Simulation summary

## reaction Ir(MeCp)(cod)* → Ir(MeCp)* + cod* on Ir(111) precovered with 1.2 (MeCp) per nm², 1.61 nm² cell, cod: 1,5-cyclooctadiene
rev-vdW-DF2 results
remark: this method missed its lab check on clean surfaces' barriers; a lower path, on which other bonds change too, may exist; DFT didn't follow the whole path
E_a from the adsorbed reactant: 2.10 eV
E_a,app (from the gas-phase reactant): 0.96 eV

## CH3OH* → CH3O* + H* on Ru(0001) precovered with 5.9 CH3/nm², 1.02 nm² cell
optB88-vdW//rev-vdW-DF2 results
remark: the same calculation in rev-vdW-DF2 missed its lab check on clean surfaces' barriers
E_a from the adsorbed reactant: 0.58 eV
reverse barrier referenced to the products adsorbed separately: 1.18 eV
TS energy shift, covered minus clean surface, gas-referenced: -0.05 eV

## reaction Hf(cyclo[CCHCHCHCH])Cl* → Hf(cyclo[CCHCHCHCH])* + Cl* on Hf/N-terminated HfN(100)
rev-vdW-DF2 results
remark: this method missed its lab check
E_a from the adsorbed reactant: 1.21 eV

## reaction MoH2Cp2* → MoHCp2* + H* on Mo(110) precovered with 1.1 (Cp) per nm², 1.75 nm² cell
rev-vdW-DF2 results
remark: this method missed its lab check on clean surfaces' barriers; an adsorbate's ring lies on the surface, and has nearly left its metal; it may split as it lands
E_a from the adsorbed reactant: 0.13 eV